Compound, Space group, Method, Remark, Formation energy from the elements [eV per atom]
BiGaN₂, P3m1, GGA-PBE, -, 0.40
Hf₂ZrSiO₈, Cmmm, WC, doubtful: it includes the strain energy of another functional's geometry, -3.33